InAlSb2 (P3m1), (11-20) surface, 8.9 Å film
functional: HSE06@PBE
calculated band gap Eg: 1.5 eV

ordered InSe₀.₅S₀.₅ (R3m), isolated sheet, 4 layers thick
functional: RPBE+D3
calculated band gap Eg: 0.9 eV

InSb, (110) film, about 12 Å thick, with P for the outermost Sb
functional: HSE06@PBE
calculated band gap Eg: 0.6 eV

MgTiAgTl (F-43m), (110) surface, 12.0 Å film
functional: r2SCAN
calculated band gap Eg: 0.0 eV